DFT results

Task: estimate the GGA-PBEsol result for Sn2Si3CGe4 in Cm.
Answer: excess enthalpy over a mechanical mixture of Imm2 Si5CGe4 and Imm2 Sn5CGe4 49.38 meV per atom